Calculated properties

compound	symmetry	theory	ρ [g/cm3]	energy relative to competing phases [meV per atom]	cohesive energy [eV per atom]
antiperovskite Li3OBr	Pm-3m	DFT (r2SCAN)	3.14	40	3.63